compound; symmetry; case; theory; remark; result
Pb4Te3Se; -; sheet; DFT (PBEsol); doubtful: the cell and its end members may not have kept one structure; mixing enthalpy ΔH_mix with respect to PbSe and PbTe in the same 2D structure 14.71 meV atom⁻¹
GeSb2Se4; R3m; -; r2SCAN meta-GGA; -; calculated smallest valence-to-conduction band gap at the same k-point 0.468 eV
ScGa2AlO6; Cm; neutral Ga vacancy (VGa) (site 2 of 2), 30-site supercell, all Δμ = 0 relative to the elemental phases; DFT-LDA; doubtful: it includes the strain energy of another functional's geometry; ΔE_f 9.5 eV
ScZnAlO4; R3m; -; rigid-ion Morse (force field); -; "shear modulus (VRH average) 72.03 GPa; Young's modulus (Voigt–Reuss–Hill average) 193.1 GPa; c11 295.1 GPa; c12 162.0 GPa; c13 151.2 GPa; c33 292.0 GPa"